formula, space group, system, theory, result
LaO(NO3), R32, (10-14) surface, "HSE06, with the vacuum from r2SCAN", HSE06 ionization potential of the most stable surface 6.58 eV
ordered InPSe1.5S2.5, P2, (001) surface, "HSE06, as a correction to r2SCAN+rVV10", HSE06 ionization potential of the most stable surface 6.85 eV; electron affinity (EA) from the HSE06 hybrid functional 4.10 eV